DFT results

Crystal; Method; Remark; Result
reaction InCl(NH2)2(g) + e⁻ → InCl(NH2)⁻(g) + NH2(g); B2GP-PLYP-D3(BJ)//ωB97X-D3(BJ); not checked against measurements; thermodynamic threshold energy at 0 K 0.36 eV
the reaction CH3C(CH3)C(CH3)CH3* → CH3C(CH2)C(CH3)CH3* + H* on Ru(10-11); harmonic transition-state theory on r2SCAN+rVV10//rev-vdW-DF2; the same calculation in rev-vdW-DF2 missed its lab check on barriers; "200 °C forward rate constant, log10(k/s⁻¹) 11.2; 300 °C forward rate constant, log10(k/s⁻¹) 11.4; 400 °C forward rate constant, log10(k/s⁻¹) 11.5; log10(k_rev/s⁻¹) at 300 °C, per site at unit coverages 4.2; log10 of the reactive sticking coefficient at 300 °C 0.0"